Si–N bond scission in aqueous Si(NH2)3-NHCH3, a molecular model of SiCN, by H2O with the aid of H3PO4, 1 M etchant, 3 more waters treated explicitly, associative channel
functional: ωB97M-V/SMD//B3LYP-D4
remark: this method missed its lab check
electronic energy ΔE of the prereaction complex referenced to the free reactants: -95.4 kJ/mol
electronic energy of the Si–O bond-forming first transition state with respect to the separated reactants: -82.4 kJ/mol
ΔE_el (separated reactants → INT1 adduct): -113.1 kJ/mol
ΔE_elec of transition state TS2 (2-fold H transfer) vs. separated reactants: -93.4 kJ/mol
E_el(INT2, adduct) − E_el(separated reactants): -170.0 kJ/mol
electronic energy of TS3 (Si-N bond cleavage) relative to the separated reactants: -114.0 kJ/mol

the aqueous cleavage of the Ge-Si bond of GeH2(SiH3)-SiH3 (a cluster model of SiGe) by HF2⁻, 3 further explicit waters, etchant at 1 mol/L, direct path with no adduct
functional: ωB97M-V/SMD//B3LYP-D4
remark: this method missed its lab check
electronic energy ΔE of the prereaction complex referenced to the free reactants: -20.6 kJ/mol
electronic energy of the transition state relative to the separated reactants (Ge-F forms, Ge-Si breaks and H transfer): 115.1 kJ/mol
ΔE_el(separated reactants → product complex): -32.6 kJ/mol

reaction of HF with SiF3–OGe(OH)3 (model compound for oxidized SiGe) that cleaves the Si–O linkage in aqueous solution, 1 M etchant, 3 more waters treated explicitly, associative channel
functional: ωB97M-V/SMD//B3LYP-D4
remark: this method missed its lab check
electronic energy ΔE of the prereaction complex referenced to the free reactants: -43.1 kJ/mol
electronic energy of the Si–F bond-forming first transition state with respect to the separated reactants: -35.4 kJ/mol
ΔE_el (separated reactants → INT1 adduct): -78.6 kJ/mol
electronic energy of the second transition state relative to the separated reactants (Si-O forms and H transfer): -53.9 kJ/mol
E_el(INT2, adduct) − E_el(separated reactants): -70.9 kJ/mol
electronic energy of TS3 (H transfer) relative to the separated reactants: -70.4 kJ/mol

Si–O bond scission in aqueous Si(OSiH3)(OH)2-OSiH3, a molecular model of SiO2, by H2O with the aid of H3PO4, 1 M etchant, 3 more waters treated explicitly, associative channel
functional: ωB97M-V/SMD//B3LYP-D4
remark: this method missed its lab check
electronic energy ΔE of the prereaction complex referenced to the free reactants: -44.9 kJ/mol
electronic energy of the first transition structure (Si–O formation accompanied by H transfer) measured from the reactants at infinite separation: -3.1 kJ/mol
ΔE_el (separated reactants → INT1 adduct): -16.5 kJ/mol
ΔE_elec of transition state TS2 (2-fold H transfer) vs. separated reactants: 16.5 kJ/mol
E_el(INT2, adduct) − E_el(separated reactants): 6.5 kJ/mol
relative electronic energy of TS3 (Si–O scission with H transfer, separated reactants = 0): 15.0 kJ/mol

aqueous cleavage of the Si-Si bond of Si(OH)-Si across the dimer of a nine-atom cage cut from Si(100) and capped with H (a cluster model of silicon) by water, direct reaction in pure water with 3 more waters included explicitly, no intermediate adduct
functional: ωB97M-V/SMD//B3LYP-D4
remark: this method missed its lab check
electronic energy ΔE of the prereaction complex referenced to the free reactants: -36.1 kJ/mol
electronic energy of the first transition state relative to the separated reactants (Si-O forms, Si-Si breaks and H transfer): 33.9 kJ/mol
ΔE_el(INT, bond cleaved, new group on the central atom) vs. separated reactants: 10.3 kJ/mol
ΔE_elec of transition state TS2 (2-fold H transfer) vs. separated reactants: 31.5 kJ/mol
ΔE_el(separated reactants → product complex): -117.3 kJ/mol

oxidation of the Si–H bond in SiHF2-H by H2O2 in aqueous solution, multistep oxidation in 1 M etchant with 3 extra explicit solvent waters
functional: ωB97M-V/SMD//B3LYP-D4
remark: this method missed its lab check
electronic energy ΔE of the prereaction complex referenced to the free reactants: -26.0 kJ/mol
electronic energy of the first transition structure (Si–O formation accompanied by H transfer) measured from the reactants at infinite separation: -8.9 kJ/mol
electronic energy of the adduct intermediate relative to the separated reactants: -19.5 kJ/mol
electronic energy of the second transition state relative to the separated reactants (Si-O forms, H-O forms, Si-H breaks, O-O breaks and H transfer): 39.4 kJ/mol
ΔE_el(separated reactants → product complex): -489.4 kJ/mol

H3PO4 attack on SiH2(OSiH3)–OSiH3 (molecular model of hydridosilsesquioxane) in water with cleavage of the Si–O bond, 1 M etchant, 3 more waters treated explicitly, associative channel
functional: ωB97M-V/SMD//B3LYP-D4
remark: this method missed its lab check
electronic energy ΔE of the prereaction complex referenced to the free reactants: -36.6 kJ/mol
electronic energy of the Si–O bond-forming first transition state with respect to the separated reactants: -4.2 kJ/mol
ΔE_el (separated reactants → INT1 adduct): -5.8 kJ/mol
electronic energy of the second saddle point (H transfer) relative to the separated-reactant asymptote: 0.6 kJ/mol
E_el(INT2, adduct) − E_el(separated reactants): -7.7 kJ/mol
electronic energy of TS3 (Si-O bond cleavage) relative to the separated reactants: -2.2 kJ/mol

cleavage of the Si–O bond in Si(OH)3-OH by aqueous HF, 1 further explicit water, etchant at 1 mol/L, associative path
functional: ωB97M-V/SMD//B3LYP-D4
remark: this method missed its lab check
electronic energy ΔE of the prereaction complex referenced to the free reactants: -23.7 kJ/mol
ΔE_elec of TS1 (Si–F formation, 2 H transfers) vs. separated reactants: 22.4 kJ/mol
electronic energy of the adduct intermediate relative to the separated reactants: -37.1 kJ/mol
electronic energy of the second saddle point (Si-O breaking) relative to the separated-reactant asymptote: -32.2 kJ/mol
ΔE_el(separated reactants → product complex): -56.0 kJ/mol